Calculated properties

1. substitutional Ta on the Ir site in amorphous Ir45Ta55, mean over sites: PBEsol on r2SCAN geometries (remark: the same calculation in r2SCAN missed its lab check; a learned potential made the glass; some hops end in hardly any well; only 1 site gave a value; sites were chosen for an easy hop of the host's atom) E_a(vacancy hop) − E_a(Ir self-hop), from barrier difference minus vacancy binding -0.43 eV